First-principles data

We ran DFT (PBEsol) on orthorhombic SrPb (space group Cmcm) (uniaxially strained by -1% along [100]) and found that its longest Sr–X distance (X = first-shell neighbor) is 4.013 Å and its average transverse strain is 0.253 %.
When orthorhombic SrAl$_2$HfO$_6$ (space group Imm2) (+1.6% equibiaxial strain in (001)) is calculated with DFT (PBE), the longest Sr–X distance (X = first-shell neighbor) is 2.528 Å and the strain along the (001) plane normal is -0.856 %.
We ran r2SCAN meta-GGA on orthorhombic SrCa$_3$Zn$_2$N$_4$ (space group Amm2) (+0.75% equibiaxial strain in (001)) and found that its longest Sr–X distance (X = first-shell neighbor) is 2.614 Å and its strain along the (001) plane normal is -0.299 %.
We ran DFT (PBEsol) on orthorhombic SrCaTiSnO$_6$ (space group Pmmm) and found that its longest Sr–X distance (X = first-shell neighbor) is 2.812 Å.